Y6ON5 (C2/m, #12) by r2SCAN -> interband contribution to ε2 at 3 eV 3.4, interband contribution to ε2 at 5 eV 3.5
Au2Zn2Sn (I4/mmm, #139) by r2SCAN -> interband contribution to ε2 at 3 eV 9.9, interband contribution to ε2 at 5 eV 4.9
Sc12Ni6Bi (Im-3, #204) by r2SCAN -> interband contribution to ε2 at 0.5 eV 28, interband contribution to ε2 at 0.75 eV 50, interband contribution to ε2 at 1 eV 36, interband contribution to ε2 at 1.25 eV 34, interband contribution to ε2 at 1.5 eV 21, interband contribution to ε2 at 2 eV 23
HfPd2Au4 (C2/m) by r2SCAN -> interband contribution to ε2 at 0.5 eV 40, interband contribution to ε2 at 0.75 eV 43, interband contribution to ε2 at 1 eV 38, interband contribution to ε2 at 1.25 eV 35, interband contribution to ε2 at 1.5 eV 32, interband contribution to ε2 at 2 eV 26
La6CoZn2 (P-62m) by r2SCAN -> interband contribution to ε2 at 0.5 eV 91, interband contribution to ε2 at 0.75 eV 82, interband contribution to ε2 at 1 eV 67, interband contribution to ε2 at 1.25 eV 45, interband contribution to ε2 at 1.5 eV 35, interband contribution to ε2 at 2 eV 23
Sc6Cu5Al (Cmmm) by r2SCAN -> interband contribution to ε2 at 0.5 eV 74, interband contribution to ε2 at 0.75 eV 33, interband contribution to ε2 at 1 eV 16, interband contribution to ε2 at 1.25 eV 13, interband contribution to ε2 at 1.5 eV 11, interband contribution to ε2 at 2 eV 10
Y6Mg2ON (Fm-3m, #225) by r2SCAN -> interband contribution to ε2 at 0.5 eV 26, interband contribution to ε2 at 0.75 eV 27, interband contribution to ε2 at 1 eV 20, interband contribution to ε2 at 1.25 eV 21, interband contribution to ε2 at 1.5 eV 11, interband contribution to ε2 at 2 eV 14
Sc5Ru4Ir (P4/mmm) by r2SCAN -> interband contribution to ε2 at 0.5 eV 35, interband contribution to ε2 at 0.75 eV 18, interband contribution to ε2 at 1 eV 14, interband contribution to ε2 at 1.25 eV 9.2, interband contribution to ε2 at 1.5 eV 6.4, interband contribution to ε2 at 2 eV 7.9
TeSe (Fm-3m, #225) by r²SCAN+rVV10 -> interband contribution to ε2 at 3 eV 0.43, interband contribution to ε2 at 5 eV 0.35
Ni3Cu (C2/m, #12) by r2SCAN -> interband contribution to ε2 at 0.5 eV 78, interband contribution to ε2 at 0.75 eV 55, interband contribution to ε2 at 1 eV 36, interband contribution to ε2 at 1.25 eV 31, interband contribution to ε2 at 1.5 eV 24, interband contribution to ε2 at 2 eV 17
SrYNi2P2 (P63/mmc) by r2SCAN -> interband contribution to ε2 at 3 eV 4.4, interband contribution to ε2 at 5 eV 7.1
Sc5Pd4Al (P4/mmm, #123) by r2SCAN -> interband contribution to ε2 at 0.5 eV 61, interband contribution to ε2 at 0.75 eV 34, interband contribution to ε2 at 1 eV 24, interband contribution to ε2 at 1.25 eV 13, interband contribution to ε2 at 1.5 eV 11, interband contribution to ε2 at 2 eV 9.4
V2WRu (Fm-3m) by r2SCAN -> interband contribution to ε2 at 3 eV 29, interband contribution to ε2 at 5 eV 15
SrMg3In2 (C2/m, #12) by r2SCAN -> interband contribution to ε2 at 0.5 eV 42, interband contribution to ε2 at 0.75 eV 40, interband contribution to ε2 at 1 eV 34, interband contribution to ε2 at 1.25 eV 28, interband contribution to ε2 at 1.5 eV 26, interband contribution to ε2 at 2 eV 23
Ag3In (I4/mmm, #139) by r2SCAN -> interband contribution to ε2 at 0.5 eV 77, interband contribution to ε2 at 0.75 eV 27, interband contribution to ε2 at 1 eV 15, interband contribution to ε2 at 1.25 eV 14, interband contribution to ε2 at 1.5 eV 9.9, interband contribution to ε2 at 2 eV 8.4
Rh3Ir (P4/mmm, #123) by r2SCAN -> interband contribution to ε2 at 3 eV 16, interband contribution to ε2 at 5 eV 3.8
Hf2Pt2Cu2InAl (P-4m2, #115) by r2SCAN -> interband contribution to ε2 at 0.5 eV 3.9, interband contribution to ε2 at 0.75 eV 1.8, interband contribution to ε2 at 1 eV 15, interband contribution to ε2 at 1.25 eV 41, interband contribution to ε2 at 1.5 eV 34, interband contribution to ε2 at 2 eV 15
Mg4In2Ga5 (P2/m, #10) by r2SCAN -> interband contribution to ε2 at 0.5 eV 213, interband contribution to ε2 at 0.75 eV 123, interband contribution to ε2 at 1 eV 76, interband contribution to ε2 at 1.25 eV 46, interband contribution to ε2 at 1.5 eV 32, interband contribution to ε2 at 2 eV 16
CoPt4 (I4/m) by r2SCAN -> interband contribution to ε2 at 3 eV 15, interband contribution to ε2 at 5 eV 5.3
YSc4S5 (Immm, #71) by r2SCAN -> interband contribution to ε2 at 0.5 eV 6.7, interband contribution to ε2 at 0.75 eV 3.0, interband contribution to ε2 at 1 eV 2.0, interband contribution to ε2 at 1.25 eV 1.6, interband contribution to ε2 at 1.5 eV 1.5, interband contribution to ε2 at 2 eV 1.5
Ag2SnSe3 (Imm2) by r²SCAN+rVV10 -> interband contribution to ε2 at 0.5 eV 3.7, interband contribution to ε2 at 0.75 eV 3.9, interband contribution to ε2 at 1 eV 5.2, interband contribution to ε2 at 1.25 eV 5.8, interband contribution to ε2 at 1.5 eV 4.6, interband contribution to ε2 at 2 eV 4.9
Hf4GaP (P4/mcc) by r2SCAN -> interband contribution to ε2 at 3 eV 14, interband contribution to ε2 at 5 eV 9.4
PdZn2 (C2/c, #15) by r2SCAN -> interband contribution to ε2 at 0.5 eV 30, interband contribution to ε2 at 0.75 eV 23, interband contribution to ε2 at 1 eV 22, interband contribution to ε2 at 1.25 eV 22, interband contribution to ε2 at 1.5 eV 23, interband contribution to ε2 at 2 eV 18
TaNb2B2 (P4/mbm, #127) by r2SCAN -> interband contribution to ε2 at 3 eV 16, interband contribution to ε2 at 5 eV 12